When HfTa3C4 in C2/m is calculated with r²SCAN, the Ta-site bond length averaged over the 6 nearest neighbours is 2.243 Å.